Simulation summary

Calculations on nitrogen-site carbon (next to 2 Ga and 2 In) in InGa4N5 (No. 44) (1 in 15) with PBEsol (remark: doubtful: the moment doesn't fit the electron count, so bands are partly filled on this k-mesh) yield a total spin magnetic moment of the cell of 0.832 μB and a highest spin moment of any atom of 0.280 μB.